With DD-r2SCANH with spin-orbit coupling, we obtain for black orthorhombic cesium lead triiodide a calculated energy band gap of 1.77 eV.